Computed values

According to r2SCAN+rVV10, RbCu2TaTe4 (space group Ama2) has a volumetric mass density of 6.08 g/cm3, an energy above the lowest-energy combination of other phases of -8 meV atom⁻¹ and an E_coh of 3.96 eV atom⁻¹. According to r²SCAN, Cu2Sc3F15 (space group P2/m) has a volumetric mass density of 2.93 g/cm3, an energy above the lowest-energy combination of other phases of 29 meV atom⁻¹ and an E_coh of 4.83 eV atom⁻¹. At the GGA-PBE level, beta-sodium tetrahydridoborate (space group No. 137) shows a volumetric mass density of 1.12 g/cm3 and an E_coh of 3.06 eV atom⁻¹. In experiments on NaBH4 (face-centred cubic, Fm-3m), the density is 1.074 g/cm³. At the r²SCAN level, MgMnIrSn (space group No. 216) shows a volumetric mass density of 9.84 g/cm3, an energy above the lowest-energy combination of other phases of 125 meV atom⁻¹, an E_coh of 4.09 eV atom⁻¹ and a DOS(EF) of 0.19 per eV per atom. At the r²SCAN level, YPt4Be4 (space group No. 129) shows a volumetric mass density of 12.43 g/cm3, an energy above the lowest-energy combination of other phases of 12 meV atom⁻¹, an E_coh of 5.58 eV atom⁻¹ and a DOS(EF) of 0.22 per eV per atom. At the r2SCAN+rVV10 level, CsAuO2 (space group Pnma) shows a volumetric mass density of 6.18 g/cm3 and an E_coh of 3.44 eV atom⁻¹. At the r²SCAN level, EuZr(PO4)2 (space group C2/m) shows a volumetric mass density of 4.31 g/cm3, an energy above the lowest-energy combination of other phases of 23 meV atom⁻¹ and an E_coh of 6.14 eV atom⁻¹. At the r2SCAN+rVV10 level, Ag2BiTeI3 (space group No. 8) shows a volumetric mass density of 6.19 g/cm3, an energy above the lowest-energy combination of other phases of 54 meV atom⁻¹ and an E_coh of 2.53 eV atom⁻¹. At the GGA-PBE level, La2Y2N2S3 (space group No. 12) shows a volumetric mass density of 4.57 g/cm3, an energy above the lowest-energy combination of other phases of 39 meV atom⁻¹ and an E_coh of 6.01 eV atom⁻¹. According to r²SCAN, BeAs2 (space group No. 141) has a volumetric mass density of 4.67 g/cm3, an energy above the lowest-energy combination of other phases of 20 meV atom⁻¹, an E_coh of 3.40 eV atom⁻¹ and a DOS(EF) of 0.01 per eV per atom. At the r²SCAN level, Ba4Cd5Bi8 (space group C2/m) (no spin) shows a volumetric mass density of 8.09 g/cm3, an E_coh of 2.45 eV atom⁻¹ and a DOS(EF) of 0.57 per eV per atom. According to GGA-PBE, zinc blende cobaltous oxide has a volumetric mass density of 5.53 g/cm3, an energy above the lowest-energy combination of other phases of 171 meV atom⁻¹ and an E_coh of 4.79 eV atom⁻¹. In experiments on CoO (Fm-3m), the cohesive energy is 911.8 kJ/mol (298 K). In experiments on CoO (NaCl structure, Fm-3m), the density is 6.438 g/cm³. At the r²SCAN level, Tl2CrVCl6 (space group C2/m) shows a volumetric mass density of 4.70 g/cm3, an energy above the lowest-energy combination of other phases of 1 meV atom⁻¹ and an E_coh of 3.44 eV atom⁻¹. At the r2SCAN+D4 level, tellurium(IV) oxide (space group No. 52) shows a volumetric mass density of 6.09 g/cm3 and an energy above the lowest-energy combination of other phases of 49 meV atom⁻¹. In the lab, TeO2 (α (paratellurite), P41212) shows a density of 6 g/cm³ (single crystal). At the r²SCAN level, KLa2V3O9 (space group No. 12) shows a volumetric mass density of 5.91 g/cm3, an energy above the lowest-energy combination of other phases of 18 meV atom⁻¹, an E_coh of 6.27 eV atom⁻¹ and a DOS(EF) of 0.22 per eV per atom. At the r2SCAN+U level, NiRuOF6 (space group Cm) shows a volumetric mass density of 3.84 g/cm3 and an energy above the lowest-energy combination of other phases of 55 meV atom⁻¹. According to r²SCAN, Li4CoCu7Si4 (space group No. 215) has a volumetric mass density of 5.84 g/cm3, an energy above the lowest-energy combination of other phases of 34 meV atom⁻¹, an E_coh of 3.77 eV atom⁻¹ and a DOS(EF) of 0.21 per eV per atom. At the r2SCAN+rVV10 level, Ba2NiSb2 (space group Ibam) shows a volumetric mass density of 5.71 g/cm3, an energy above the lowest-energy combination of other phases of 121 meV atom⁻¹, an E_coh of 3.86 eV atom⁻¹ and a DOS(EF) of 0.85 per eV per atom. At the r²SCAN level, TiCuSi (space group P-62m) shows a volumetric mass density of 5.65 g/cm3, an energy above the lowest-energy combination of other phases of 25 meV atom⁻¹, an E_coh of 4.96 eV atom⁻¹ and a DOS(EF) of 0.26 per eV per atom. At the r²SCAN level, Li2LuAg (space group Fm-3m) shows a volumetric mass density of 6.67 g/cm3, an E_coh of 2.52 eV atom⁻¹ and a DOS(EF) of 0.817 per eV per atom. According to r²SCAN, Ru3Sn4As3 (space group Im-3m) has a volumetric mass density of 8.77 g/cm3, an energy above the lowest-energy combination of other phases of 124 meV atom⁻¹, an E_coh of 4.22 eV atom⁻¹ and a DOS(EF) of 0.07 per eV per atom. According to r2SCAN+rVV10, Ag6Mo10O33 (space group No. 2) has a volumetric mass density of 5.57 g/cm3, an energy above the lowest-energy combination of other phases of 13 meV atom⁻¹ and an E_coh of 5.29 eV atom⁻¹. As measured, it has a density of 5.26 g/cm³ (single crystal, X-ray density). At the r²SCAN level, ScCoH4 (space group No. 63) shows a volumetric mass density of 4.17 g/cm3, an E_coh of 3.44 eV atom⁻¹ and a DOS(EF) of 0.29 per eV per atom. At the r2SCAN+rVV10 level, Cs3NbO4 (space group No. 44) shows a volumetric mass density of 4.60 g/cm3, an energy above the lowest-energy combination of other phases of 36 meV atom⁻¹ and an E_coh of 4.95 eV atom⁻¹. At the r2SCAN+rVV10 level, KPbP (space group No. 160) shows a volumetric mass density of 4.99 g/cm3 and an E_coh of 2.91 eV atom⁻¹. At the r²SCAN level, MoPtAl6 (space group No. 129) shows a volumetric mass density of 4.69 g/cm3, an E_coh of 4.33 eV atom⁻¹ and a DOS(EF) of 0.31 per eV per atom. According to r²SCAN, InVF3 (space group No. 148) has a volumetric mass density of 4.30 g/cm3, an energy above the lowest-energy combination of other phases of 79 meV atom⁻¹ and an E_coh of 4.49 eV atom⁻¹. At the r²SCAN level, CaMgF4 (space group No. 88) shows a volumetric mass density of 3.14 g/cm3, an energy above the lowest-energy combination of other phases of 56 meV atom⁻¹ and an E_coh of 5.20 eV atom⁻¹. According to r²SCAN, Co3RuSb8 (space group P2/m) has a volumetric mass density of 8.47 g/cm3, an energy above the lowest-energy combination of other phases of 43 meV atom⁻¹, an E_coh of 3.53 eV atom⁻¹ and a DOS(EF) of 0.21 per eV per atom. At the r²SCAN level, Na2Ga2Se3 (space group C2/m) shows a volumetric mass density of 4.14 g/cm3, an energy above the lowest-energy combination of other phases of -43 meV atom⁻¹ and an E_coh of 3.22 eV atom⁻¹. According to GGA-PBE, inverse perovskite Lu3InN has a volumetric mass density of 10.56 g/cm3, an energy above the lowest-energy combination of other phases of -67 meV atom⁻¹, an E_coh of 4.98 eV atom⁻¹ and a DOS(EF) of 0.39 per eV per atom. At the r²SCAN level, GdScB4 (space group No. 191) shows a volumetric mass density of 6.06 g/cm3, an E_coh of 6.17 eV atom⁻¹ and a DOS(EF) of 0.30 per eV per atom.